Simulation summary

formula & symmetry & system & functional & calculated band gap E$_{g}$ [eV] & measured \\
\hline
RbHgF$_{3}$ & Pm-3m, cubic & under biaxial strain of +3% in the (001) plane, other dimensions fixed & HSE06@PBE & 2.44 & - \\
matlockite-type BiOI & - & - & HSE06@PBE & 2.34 & band gap = 1.89 eV (298 K, indirect, optical absorption) \\